reaction SiH3N(CH3)2* → N(CH3)2* + SiH3* on Si-terminated tetragonal MoSi2(112) precovered with 12.1 O per nm², simulation cell of 1.24 nm² in the surface plane
functional: harmonic transition-state theory on RPBE//rev-vdW-DF2
remark: the surface itself rearranges; the layer has a lower arrangement that the search missed; may include a further rebuilding of the surface; may be too fast, as any rise to the separated fragments isn't counted
log10 of the forward rate constant in s⁻¹ (200 °C): -1.8
log10 of the forward rate constant in s⁻¹ (300 °C): 0.7
log10 of the forward rate constant in s⁻¹ (400 °C): 2.5

Al3 Cu2 [P-3m1, No. 164], off-center O on the Cu site
functional: PBEsol + defect scattering theory
remark: not checked against measurements; another form has nearly the same energy
residual resistivity in the dilute limit (averaged over directions): 22.7 μΩ cm per at.%

intermediate structure of parallel bilayer MoS2 halfway between the AbA BcB and AbA CaC configurations, anion sites in capitals, lowest plane first, at a biaxial strain of +1%
functional: r²SCAN+rVV10
remark: not checked against measurements
energy relative to AbA BcB stacking: 15.10 meV per unit cell
interlayer spacing between the facing atomic planes: 3.202 Å

diamond cubic elemental silicon, point defect Mn_Si, S = 1 center with charge +1, pseudo-Td symmetry
functional: r²SCAN on HSE06 geometries
remark: may be spin-contaminated
net spin on all the Mn atoms: 3.70 electrons
net spin on all the Si atoms: -1.70 electrons

an extra V atom in amorphous SiO2, charge +3, Fermi level at mid-gap, mean over cells' lowest sites
functional: HSE06 on r²SCAN geometries
remark: not checked against measurements; a learned potential made the glass
solution energy (against a free V atom): 0.13 eV

a single Au adatom on bare GaN(10-10)
functional: PBEsol
remark: the same calculation in r2SCAN+rVV10 missed its lab check on metal adatoms
adsorption energy from the free atom (negative if bound): -2.114 eV

Ni4 Si1 Y1 [Cmmm, No. 65], a < b setting
functional: RPBE + Boltzmann transport
remark: the same calculation in r2SCAN missed its lab check
electron mean free path at 295 K, as ρλ over the phonon-limited resistivity (along a): 7.23 nm
electron mean free path at 295 K, as ρλ over the phonon-limited resistivity (along b): 7.51 nm
electron mean free path at 295 K, as ρλ over the phonon-limited resistivity (along c): 6.55 nm
current-weighted electron mean free path at 295 K (along a): 8.05 nm
current-weighted electron mean free path at 295 K (along b): 8.51 nm
current-weighted electron mean free path at 295 K (along c): 7.37 nm

amorphous InGaZnO4 of low density (5.53 g/cm³), O atom (bonded to 1 In and 3 Zn; 3.85 Å from the defect) at an O vacancy holding one H (charge -1; as H on metal; the missing O was bonded to 1 Ga and 2 Zn; nearest metals Zn at 1.8 Å, Zn at 2.5 Å, Ga at 2.7 Å, Zn at 3.4 Å and Ga at 3.8 Å)
functional: LAK on r²SCAN geometries
remark: such values missed their lab check; a learned potential made the glass; metals trap two of the electrons, and in HSE06 such forms are almost never as stable as charge +1
quadrupole coupling C_Q of ¹⁷O: 2.24 MHz

PF2/β-Mo2N(001) (mixed Mo/N termination)
functional: RPBE//rev-vdW-DF2
remark: the same calculation in rev-vdW-DF2 missed its lab check; some starts fell apart, so it may be short-lived
formation energy (against HF(g), PH3(g) and H2(g)): -1.54 eV

α-quartz silicon(IV) oxide [P3221, No. 154], point defect C_Si, charge -1, spin 1/2, about C1 symmetry, nucleus: O with 1 C at 1.36 Å and 1 Si at 1.63 Å, 1.36 Å from the atom with the most spin, the lower in isotropic coupling's size of 2 such
functional: DD-PBE0 on HSE06 geometries
remark: this charge is never the stable one
isotropic ¹⁷O hyperfine coupling a: -7.00 MHz
axial ¹⁷O hyperfine coupling b (A∥ = a + 2b): -18.3 MHz
quadrupole coupling eQVzz/h of ¹⁷O: -9.35 MHz
net spin on the atom (in its Voronoi cell): 0.090 electrons

gas-phase reaction PhEt → cyclo[C(CHCH3)CHCHCHCHCH] + H, PhEt: ethylbenzene
functional: CCSD(T)//PBE0-D3(BJ)
remark: not checked against measurements
reaction enthalpy at 298 K: 367.6 kJ/mol

an extra Cu atom in densified amorphous SiO2, charge +1, Fermi level at mid-gap, mean over cells' lowest sites
functional: r2SCAN
remark: not checked against measurements; the glass is a bond-switching model
solution energy (against bulk Cu): 1.96 eV
solution energy (against a free Cu atom): -1.94 eV